When a (100)-oriented orthorhombic GaNi2Sb surface [Pmn21] (3.7 Å thick film) is calculated with PBE, the density of electronic states g(E) within roughly 0.2 eV on either side of the Fermi level is 0.675 states/eV per atom.